Calculated properties

When Ti₂NbCo₈Cu (Pmm2, no. 25) ((001) in-plane biaxial strain of +1%) is calculated with MS2, the density of electronic states g(E) within roughly 0.4 eV on either side of the Fermi level is 1.262 states/eV per atom. We ran DFT-PBEsol on Ti₄CoNi₃Si₄ (Pm, no. 6) and found that its density of electronic states g(E) within roughly 0.4 eV on either side of the Fermi level is 0.654 states/eV per atom. When InCuO (Cmme, no. 67) (under an applied pressure of 15 GPa) is calculated with DFT-PBEsol, the density of electronic states g(E) within roughly 0.4 eV on either side of the Fermi level is 0.240 states/eV per atom. When SnSi₂CGe₂ (P3m1, no. 156) (uniaxial strain ε = -3% along [0001]) is calculated with DFT-r2SCAN (remark: doubtful), the density of electronic states g(E) within roughly 0.4 eV on either side of the Fermi level is 0.081 states/eV per atom. We ran AM05 on CoGe₂ (Cmce, no. 64) ((001) in-plane biaxial strain of -0.5%) and found that its density of electronic states g(E) within roughly 0.4 eV on either side of the Fermi level is 0.410 states/eV per atom. When NaTa₂O₅ (Pmmn, no. 59) (in the NaV₂O₅ lattice) is calculated with DFT-PBEsol, the density of electronic states g(E) within roughly 0.4 eV on either side of the Fermi level is 0.221 states/eV per atom. When HfWTi₂O₈ (Pm, no. 6) is calculated with DFT-PBE (remark: doubtful), the density of electronic states g(E) within roughly 0.4 eV on either side of the Fermi level is 0.418 states/eV per atom. When RuCoIr₂Si₈ (P2/m, no. 10) (in the RuCoNi₂Si₈ lattice) is calculated with DFT (LDA), the density of electronic states g(E) within roughly 0.4 eV on either side of the Fermi level is 0.357 states/eV per atom. When W3TiS6Se2 (P3m1) is calculated with DFT (LDA), the density of electronic states g(E) within roughly 0.4 eV on either side of the Fermi level is 0.169 states/eV per atom. When TaTi₃O₈ (Cmmm, no. 65) is calculated with DFT-PBE, the density of electronic states g(E) within roughly 0.4 eV on either side of the Fermi level is 0.361 states/eV per atom and the spin polarization around the Fermi energy is 45.21 %. We ran DFT (LDA) on Li₃Fe₃PdO₈ (R3̄m, no. 166) ((0001) in-plane biaxial strain of -0.8%) and found that its density of electronic states g(E) within roughly 0.4 eV on either side of the Fermi level is 0.680 states/eV per atom, its spin polarization around the Fermi energy is -2.19 % and its maximum atom-resolved spin moment is 3.646 Bohr magnetons. We ran rev-vdW-DF2 on TaWMo2N2 (P21/m) (+1.5% uniaxial strain along [100]) and found that its density of electronic states g(E) within roughly 0.4 eV on either side of the Fermi level is 0.328 states/eV per atom. We ran DFT-PBE on TiTaNb5N7 (I4mm) (at 4 GPa) and found that its density of electronic states g(E) within roughly 0.4 eV on either side of the Fermi level is 0.444 states/eV per atom. We ran LAK on NbSiC₂ (P3m1, no. 156) and found that its density of electronic states g(E) within roughly 0.4 eV on either side of the Fermi level is 0.247 states/eV per atom. When Li₈VO₆ (R3̄, no. 148) ((0001) in-plane biaxial strain of +2.25%) is calculated with DFT-r2SCAN (remark: doubtful: the average over energy may be far from the value at the Fermi level itself, and can even change the other way), the density of electronic states g(E) within roughly 0.4 eV on either side of the Fermi level is 0.191 states/eV per atom. We ran vdW-DF2 on BaSnN₃ (Pm3̄m, no. 221) and found that its density of electronic states g(E) within roughly 0.4 eV on either side of the Fermi level is 1.112 states/eV per atom. We ran DFT-r2SCAN on Sn₄SSe₅Te₂ (P3m1, no. 156) and found that its density of electronic states g(E) within roughly 0.4 eV on either side of the Fermi level is 0.226 states/eV per atom. We ran DFT (LDA) on Cu₂PBr (P6̄m2, no. 187) and found that its density of electronic states g(E) within roughly 0.4 eV on either side of the Fermi level is 0.364 states/eV per atom. We ran WC on CuAl₂O₄ (Fd3̄m, no. 227) (remark: doubtful: a missing or small moment may come from starting with too little spin, or none) and found that its density of electronic states g(E) within roughly 0.4 eV on either side of the Fermi level is 0.730 states/eV per atom and its maximum atom-resolved spin moment is 0.000 Bohr magnetons. We ran LDA (VWN) on Pt₈Bi₂Te (P4/mmm, no. 123) (under an applied pressure of 3 GPa) and found that its density of electronic states g(E) within roughly 0.4 eV on either side of the Fermi level is 0.424 states/eV per atom. We ran DFT-PBE on Co2SiO4 (Fd-3m) (spins ferromagnetic) and found that its density of electronic states g(E) within roughly 0.4 eV on either side of the Fermi level is 0.595 states/eV per atom, its spin polarization around the Fermi energy is -97.95 % and its maximum atom-resolved spin moment is 2.593 Bohr magnetons. When Co2SiO4 (olivine, Pnma) is measured, the ordered moment is 3.37 μB (single crystal, for Co, 2.5 K, Co2 site (x,1/4,z), total moment, single-crystal neutron diffraction). When Mg₇MnAs₄ (P4̄2m, no. 111) (under an applied pressure of 1 GPa) is calculated with DFT-r2SCAN, the density of electronic states g(E) within roughly 0.4 eV on either side of the Fermi level is 0.406 states/eV per atom, the spin polarization around the Fermi energy is -22.85 % and the maximum atom-resolved spin moment is 3.777 Bohr magnetons. When GaAl₂As₃ (Cmcm, no. 63) (under an applied pressure of 8 GPa) is calculated with DFT (LDA), the density of electronic states g(E) within roughly 0.4 eV on either side of the Fermi level is 0.399 states/eV per atom. We ran DFT-PBE on Ti₃O₅ (C2/m, no. 12) ((100) in-plane biaxial strain of +1%) and found that its density of electronic states g(E) within roughly 0.4 eV on either side of the Fermi level is 0.412 states/eV per atom.